Simulation summary

Zr3N4 (R-3m), temperature: 300 by Boltzmann equation in r²SCAN → mean relative phonon linewidth at 300 K (r2SCAN) 15.1 %
CdMn₅Al₄As₄Se₆ (R3m, No. 160), temperature: 300 by Boltzmann equation in r²SCAN → mean relative phonon linewidth at 300 K (r2SCAN) 1.3 %, off-diagonal share of the lattice thermal conductivity at 300 K from r2SCAN Boltzmann transport 1.97 %
thallium molybdenum bromide (TlMoBr₄) (P2₁/c, No. 14), temperature: 300 by Boltzmann equation in r²SCAN → mean relative phonon linewidth at 300 K (r2SCAN) 7.8 %, proportion of the phonon thermal conductivity due to interband tunnelling at 300 K in r2SCAN 54 %
Cs₃WO₃N (P2₁2₁2₁, No. 19), temperature: 300 by Boltzmann equation in r²SCAN → mean relative phonon linewidth at 300 K (r2SCAN) 23.4 %
RaMnO3 (P63/mmc), temperature: 300 by Boltzmann equation in r²SCAN → mean relative phonon linewidth at 300 K (r2SCAN) 1.5 %, off-diagonal share of the lattice thermal conductivity at 300 K from r2SCAN Boltzmann transport 0.95 %
TlPb₆BiNiSi₆O₂₁ (R-3, No. 148), temperature: 300 by Boltzmann equation in r²SCAN → mean relative phonon linewidth at 300 K (r2SCAN) 10.7 %
CuB3SeS3 (C2/m), temperature: 300 by Boltzmann equation in r²SCAN → mean relative phonon linewidth at 300 K (r2SCAN) 2.5 %, off-diagonal share of the lattice thermal conductivity at 300 K from r2SCAN Boltzmann transport 5.28 %
Si₁₃As₉ (P2/m, No. 10), temperature: 300 by Boltzmann equation in r²SCAN → mean relative phonon linewidth at 300 K (r2SCAN) 0.3 %, off-diagonal share of the lattice thermal conductivity at 300 K from r2SCAN Boltzmann transport 0.78 %